| crystal | symmetry | case | method | remark | result |
|---|---|---|---|---|---|
| MnNi3Ga | C2/c, monoclinic | (110) facet, d_slab = 7.8 Å | PBEsol | - | density of states within about 0.2 eV of the Fermi energy 0.888 states/eV per atom; spin polarization near the Fermi level -6.97 %; maximum atom-resolved spin moment 3.489 μ_B |
| ScFeCo2Sb2 | Pmn21, orthorhombic | - | PBEsol | - | volume per atom 16.7 Å³ per atom |
| Ba4CaZn | - | (101) film, about 8 Å thick (on the ordered crystal's own axes) | PBEsol | - | density of states within about 0.2 eV of the Fermi energy 1.849 states/eV per atom |
| Nb2Mn3Ge | P63/mmc, hexagonal | - | PBEsol+SOC | - | density of states within about 0.4 eV of the Fermi energy 1.081 states/eV per atom; maximum atom-resolved spin moment 1.215 μ_B; maximum on-site orbital magnetic moment (absolute value) 0.001 μ_B |
| Nb3WMo2 | - | (001) thin film, t_film ≈ 14 Å, surface ∥ parent {110}_cubic | MS0 | - | density of states within about 0.2 eV of the Fermi energy 0.835 states/eV per atom |
| Nb14PtSn | Cmmm, orthorhombic | - | r2SCAN+SOC | - | density of states within about 0.4 eV of the Fermi energy 0.957 states/eV per atom |
| TiPdSi | P-62m, hexagonal | - | LDA | doubtful: it includes the strain energy of another functional's geometry | ΔE_f -0.88 eV atom⁻¹ |
| Cd2Sn2P3Sb | C2, monoclinic | substitutional Si on the P site (site 2 of 2), substituted fraction x = 1/12 | BEEF-vdW | - | calculated E_LUMO − E_HOMO 0.000 eV |
| Zn5SSe2Te2 | Cm | (010) surface, 8.2 Å film | HSE06 | - | nearest-neighbor distance averaged over all atoms 2.416 Å; geometric slab thickness excluding atomic radii 6.869 Å; closest atom–atom distance 2.285 Å |
| Ru4FeGa5 | P4/mmm, tetragonal | (110) facet, d_slab = 4.2 Å | HSEsol | - | density of states within about 0.2 eV of the Fermi energy 0.431 states/eV per atom; maximum atom-resolved spin moment 3.137 μ_B |
| Pt2AgSe4 | P2/m, monoclinic | neutral Pt-site vacancy (site 2 of 3), relative to the pure elements, supercell of 28 atoms | LDA | doubtful: it includes the strain energy of another functional's geometry | formation energy E_f 2.05 eV |
| ZrNb2C2 | Immm, orthorhombic | (100) facet, d_slab = 8.1 Å | BEEF-vdW | - | electron work function 3.66 eV |
| Rb3AlF6 | I4/m, tetragonal | neutral Cu interstitial defect, periodic cell with 30 atoms | r2SCAN | doubtful | net spin magnetization integrated over the cell 0.996 μ_B; maximum atom-resolved spin moment 0.363 μ_B |
| Mg4Pt2PdAg | R-3m, rhombohedral | neutral Pd-site vacancy, periodic cell with 32 atoms | PBEsol | - | density of states within about 0.4 eV of the Fermi energy 0.331 states/eV per atom |
| RuNiCu | Imm2, orthorhombic | (010) facet, d_slab = 7.2 Å | PBEsol | - | density of states within about 0.2 eV of the Fermi energy 1.315 states/eV per atom; spin polarization near the Fermi level -17.89 %; maximum atom-resolved spin moment 0.613 μ_B |
| Co2Pt2Ni5 | C2/m, monoclinic | - | PBEsol | - | total magnetic moment per atom 0.85 Bohr magnetons per atom |